Crystal, System, Functional, Remark, Result
O_Se in free-standing monolayer 2H-WSe₂ under 2% biaxial compressive strain, -, r2SCAN+rVV10, -, most stable charge with Fermi level in mid gap 0.00 e
AlHMe2 adsorbed on bare Ru(0001), "coverage 0.99 per nm², reacted: split into AlCH4 (on Ru) and CH3 (on Ru), 1 Al-C bond opened", r2SCAN+rVV10, "this method missed its lab check; counts from the monomer, though the vapour can be largely dimers; other products may be lower", reactive adsorption energy from the gas (negative if exothermic) -3.78 eV
O-deficient site (V_O) with added N close to the a-Al₂O₃/a-InGaZnO₄ interface, 6.4 Å into the a-InGaZnO₄ from interface 1, HSE06, one site in one model; this method missed its lab check, isotropic N-14 hyperfine coupling of the atom with the most spin (charge state 0) 22.5 MHz
amorphous SiO2 with 4.1 OH per nm², "reaction O-H* + Hf(NO3)4 → O-Hf(NO3)3* + HNO3 at a full inhibitor layer of (dimethylamino)trimethylsilane (bound by SiMe3(NMe2) + H* → SiC3H9* + C2H7N; 2.8 per nm²), less one molecule per cell,, 1.45 nm² cell, gas at 10 Pa", transition-state theory on HSE06-D3(BJ)//r2SCAN+rVV10, not checked against measurements; one patch of a glass that a learned potential made; the slab has a lower form; with estimated vibrations, Arrhenius activation energy of the reaction from the adsorbed state (250 °C) 0.35 eV; log10 of the rate constant of the reaction from the adsorbed state in s⁻¹ (250 °C) 9.7; log10 of the reverse rate constant in s⁻¹ (250 °C) 12.3; Arrhenius activation energy of desorption of the gaseous product (250 °C) 0.62 eV; log10 of the rate constant of desorption of the gaseous product in s⁻¹ (250 °C) 12.0; log10 of the reaction probability per collision (250 °C) -3.3
RhCl(PF₃)₂* + Al(CH₃)₂* → Al(CH₃)₂Cl* + Rh(PF₃)₂* on RhAl(110) (Al/Rh termination), -, harmonic transition-state theory on r2SCAN+rVV10//rev-vdW-DF2, "the same calculation in rev-vdW-DF2 missed its lab check on barriers; only an estimate, as no saddle converged", "log10 of the backward rate constant in s⁻¹ (300 °C, per site at unit coverages) 6.1"
"B-substituted Al₀.₇₅Sc₀.₂₅N in the layered hexagonal phase, kept flat, with B at 12.5% cation-site occupancy", "stress-free, Al₃₀Sc₁₂B₆N₄₈ SQS supercell, one configuration", HSE06 on r2SCAN+rVV10 geometries, not checked against measurements, energy relative to the wurtzite phase 193.4 meV per formula unit
wurtzite ZnO doped with 41.7% Ca on the cation sites, "stress-free, Zn₂₈Ca₂₀O₄₈ SQS supercell, one configuration", r2SCAN+rVV10, -, mean Born effective charge of Zn (perpendicular to c) 2.05 e; mean Born effective charge of Zn (along c) 2.00 e; mean Born effective charge of Ca (perpendicular to c) 2.20 e; mean Born effective charge of Ca (along c) 2.33 e; mean Born effective charge of O (perpendicular to c) -2.11 e; mean Born effective charge of O (along c) -2.14 e
Ge (Fd-3m) with Te on 0.463% of the Ge sites (2.0×10²⁰ cm⁻³), "periodic array of neutral dopants, at the undoped r2SCAN lattice, no spin-orbit coupling, conduction band edge taken at L", TASK on r2SCAN geometries, not checked against measurements; its carriers are neither clearly free nor bound, magnetic moment per dopant 0.77 μB; magnetic moment on Te 0.02 μB; magnetic moment on Te's neighbors 0.26 μB
"one Mo atom on free-standing pristine graphene, at 4% biaxial tension", -, r2SCAN+rVV10, not checked against measurements; assumes that the spin changes freely, barrier to pass through the sheet from where it lands 5.05 eV
amorphous In-Ga-Zn oxide (In:Ga:Zn = 3:2:1), "O atom (bonded to 3 Ga at 1.80 to 1.96 Å), defect-free, quenched sample 2", r2SCAN with semicore states, such values missed their lab check; a learned potential made the glass, quadrupole coupling C_Q of ¹⁷O 4.54 MHz
a-InGaZnO (In:Ga:Zn = 5:1:3), "O atom (of a hydroxyl; neighbours In at 2.18 Å (which has 6 O), In at 2.20 Å (5 O), Zn at 2.33 Å (5 O); H at 0.983 Å; 0.98 Å from the defect) at interstitial H (charge +1; as a hydroxyl; nearest metals In at 2.5 Å, In at 2.7 Å, Zn at 2.8 Å, In at 2.9 Å and In at 3.0 Å)", LAK with a full core hole on r2SCAN geometries, such values missed their lab check; a learned potential made the glass, shift of the onset of the O K-edge absorption (relative to the same atom without the defect) 1.99 eV; shift of the centroid of the O K-edge absorption (relative to the same atom without the defect) 0.97 eV
silicon, "tellurium-vacancy complex, total spin moment of 1 μB in the +1 charge state and 2 μB in the 0 charge state", DD-r2SCAN, "the spin is unsure; the carrier changes its orbital on the way; from an extrapolated curve; such barriers missed their lab check, and real ones can be far lower", classical capture barrier from the configuration-coordinate curves (electron capture at charge +1) 0.42 eV; classical capture barrier from the configuration-coordinate curves (hole capture at charge 0) 0.11 eV
D513 Ni2Al3(11-20) roughened by a half-monolayer strip of its own atoms between two straight steps, "step-to-step spacing L ≈ 13.9 Å, 135 Å² periodic surface cell", LAK + Boltzmann transport, the same calculation in r2SCAN missed its lab check on pure metals, "diffuseness 1 - p of electron scattering (share of drift momentum lost, 0 if specular) 0.345; added resistivity times thickness per surface of a thick film (averaged over current directions) 10.89 μΩ cm nm; added resistivity times thickness per surface of a thick film (current along [0001], parallel to the steps) 6.73 μΩ cm nm; added resistivity times thickness per surface of a thick film (current along [1-100], across the steps) 15.00 μΩ cm nm"
one Nb atom on free-standing pristine hexagonal bilayer SiO2, -, rev-vdW-DF2 on r2SCAN+rVV10 geometries, not checked against measurements, barrier to pass through the sheet from where it lands 0.64 eV; barrier to pass through the sheet from its deepest site 1.66 eV
WOCl₄⁺ formation via neutral loss of H₂O from WOCl₄(OH₂)⁺ in the gas phase, -, ωB97M-V//ωB97X-D3(BJ), not checked against measurements, dissociation energy at 0 K 1.07 eV
gas-phase reaction Sn(OEt)4 + HF → SnF(OEt)3 + EtOH, -, transition-state theory on CCSD(T)//PBE0-D3(BJ), not checked against measurements; the saddle lies below the separated products; the reactants first form a complex; the barrier from the reactants' complex may be much higher, log10 of the rate per molecule in s⁻¹ under 100 Pa of the co-reactant (200 °C) 5.2; log10 of the rate per molecule in s⁻¹ under 100 Pa of the co-reactant (300 °C) 4.8; log10 of the rate per molecule in s⁻¹ under 100 Pa of the co-reactant (400 °C) 4.5